MS1 predicts that Ir₂Cr (space group #63) has a density of states within about 0.2 eV of the Fermi energy of 0.680 states/eV per atom.
PBEsol gives MoWZn₂N₄ (space group #187) (remark: doubtful: the gap is so narrow that the bands may be inverted) a directional harmonic mean hole mass ⟨1/mh*⟩⁻¹ of 0.735 m₀.
r²SCAN predicts that defect chalcopyrite Ga₂HgSe₄ (space group #82) (+1% axial strain in the [001] direction) has a directional harmonic mean hole mass ⟨1/mh*⟩⁻¹ of 0.294 m₀, an energy relative to the unstrained structure of 0.241 meV atom⁻¹ and a σ_uniaxial (tensile > 0) of 0.296 GPa.
PET-MAD-S 1.6 (machine-learned potential) gives SnGe8Si3 (space group P3m1) a frequency of the lowest Γ-point optical mode (negative values denote imaginary frequencies) of 38.09 cm-1.
r²SCAN predicts that Au₅Mn (space group #59) (ferromagnetic (010) sheets with alternating magnetization) has a ρ_calc of 16.69 g cm⁻³ and an avg. NN distance rNN of 2.851 Å.
HSE06 gives MnCaO₃ (space group #63) a magnetic moment of 0.60 μB/atom.
PBEsol gives Zr₃Hf₃Y₄O₁₈ (space group #8) a directional harmonic mean hole mass ⟨1/mh*⟩⁻¹ of 1.277 m₀.
PBEsol predicts that CoNb₄Zr (space group #123) has a volume of 16.8 Å3/atom.